DFT results

LDA on r2SCAN+rVV10 geometries gives an isolated slab with 8 metal-atom layers built from bulk P21/c Hf0.5Zr0.5O2 in the (110) orientation (Hf and Zr in alternate planes, with 2 H2O taken up on each face per 38 Å² cell) (remark: the same calculation in r2SCAN+rVV10 missed its lab check) a surface energy σ (mean of both faces, relative to the crystal and free H2O at 0 K) of 0.04 J/m² and an E_ads per H2O on the clean slab (negative if exothermic) of -1.911 eV.
DD-RSH-CAM predicts that selenium-site fluorine (FSe) in cristobalite-like GeSe2 in I-42d (remark: this method missed its lab check) has a most positive stable charge of 1 e and a lowest stable defect charge state of -1 e.
ωB97M-V//r2SCAN+rVV10 gives SiH2(NHtBu)2 adsorbed on fluorinated monoclinic HfO2(-111), with 18.3 F per nm² (coverage 0.76 per nm², intact) (remark: not checked against measurements; the surface is metastable, as it has a lower form; a bond of the surface opens) a binding energy to the surface (negative if bound) of -1.15 eV.
transition-state theory on r2SCAN+rVV10 gives tricarbonyl(trimethylenemethane)ruthenium adsorbed on a full inhibitor layer of acetylacetone (enol) (bound by Hacac → C5H7O2* + H*; 2.6 per nm²), less one molecule per cell, on bare TiSi2(001) in the C54 phase (1.57 nm² cell, gas at 10 Pa) (remark: not checked against measurements; the slab has a lower form; with estimated vibrations) a log10 of the equilibrium fractional coverage by the intact molecule at 250 °C, ignoring reactions of -0.2.
rev-vdW-DF2 gives the band of the antisymmetric W-O stretch of O bonded to three W (the higher in wavenumber of 2 such; 8 modes per cell) on W(110), with half a layer of O in threefold hollows (2×1) (1.1 nm² cell) (remark: not checked against measurements) an infrared band strength per cell for out-of-plane polarisation of 0.9 km/mol.
LAK on r2SCAN geometries predicts that an O atom (bonded to 4 Zn; 3.03 Å from the defect) at interstitial H (charge -1; as H on metal; nearest metals Zn at 1.6 Å, Zn at 1.9 Å, Ga at 2.2 Å, Ga at 3.0 Å and Ga at 3.1 Å) in amorphous Ga-Zn oxide (Ga:Zn = 1:1) (remark: such values missed their lab check; a learned potential made the glass; usually not the lowest form at this charge) has a ¹⁷O quadrupole coupling C_Q (eQV_zz/h) of 2.04 MHz.
HISS + transition-state theory with a kT/h prefactor gives a Si dangling bond (backed by two Ge and one O) near the interface of HfO2/SiO2 on Si0.75Ge0.25(001) strained to Si (0.4 Å into the Si0.75Ge0.25 from interface 4, the lower (001) face of Si0.75Ge0.25 against SiO2, total charge 0, reaction: Si-H + NH3 → Si-NH2 + H2) (remark: one path at one site in one model; the molecule starts bonded to another atom; not checked against measurements) a base-10 logarithm of the zero-point-corrected forward rate in s⁻¹ at 125 °C of -21.9 and a base-10 logarithm of the zero-point-corrected forward rate in s⁻¹ at 400 °C of -7.5.
r2SCAN+rVV10 gives polar orthorhombic (Pca21) ZrO2 with Ba on 6.25% of the cation sites and compensating vacancies on 3.12% of the O sites ((001) film at +2% biaxial strain, one quasi-random Zr30Ba2O62 cell, single domain, axis 1 the long one and 3 along the polarization as counted from fluorite) (remark: not checked against measurements) a clamped-film piezoelectric coefficient d33,f along the film normal of -8.57 pm/V.
PBE0-D3(BJ)//ωB97X-D3(BJ) gives the gas-phase ion-pair dissociation e⁻ + HfF4(PH3) → HfF3(PH3)⁺ + F⁻ + e⁻ (remark: not checked against measurements) a 0 K thermochemical threshold energy of 9.63 eV.
HSE06 predicts that a C atom (bonded to 4 Si at 1.85 to 1.90 Å; 3.2 Å from the defect's centre; 1.4 Å into the 4H-SiC from the interface at the Si face (0001) of 4H-SiC) at Si on C's site (charge 0; 1.1 Å into the 4H-SiC from the interface at the Si face (0001) of 4H-SiC) in a stack of SiO2 on the polar faces of 4H-SiC (remark: one small model of the interface) has a carbon partial atomic charge (IAO scheme, ground state) of -1.10 e.
harmonic transition-state theory on rev-vdW-DF2 predicts that the reaction H2O* → OH* + H* on Al-terminated RuAl(100) precovered with 20.5 O per nm² (1.07 nm² cell) (remark: this method missed its lab check on clean surfaces' barriers; the layer has a lower arrangement that the search missed; the barrier may be too high, as the path starts above the reactants' lowest state; the surface itself rearranges; the layer rearranges into a higher form than its reference, and a lower one may exist; may include a further rebuilding of the surface) has a log10 of the reactive sticking probability at 300 °C, assuming no blocking by the layer of -10.8.
r2SCAN+rVV10 predicts that the etch step (*N)2(*NH)Zr(NH2) + HCl(g) → (*N)2(*NH)ZrCl + NH3(g) (HCl replacing NH2; Zr in place of the reacting Si atom; the site also has a dative bond to *NH) on β-Si3N4(0001) with 6.0 × 10¹⁴ NH2/cm² and 6.0 × 10¹⁴ NH/cm² (1.50 nm² cell) (remark: the saddle covers only a later part of the step; the saddle may be that of another motion) has a zero-point correction to the activation barrier (from the start of the path) of -0.05 eV and a ZPE correction to E_TS (referenced to the separated reactants) of 0.19 eV.